Simulation summary

With r2SCAN+rVV10, we obtain for one vanadium atom on free-standing graphene with a double vacancy whose 4 edge atoms are replaced by oxygen (activated state for permeation through the membrane) a distance from the sheet's mid-plane of 0.00 Å, a QB(V) of 1.13 e, a shortest V-O distance of 1.97 Å and an energy penalty for distorting the sheet of 0.55 eV.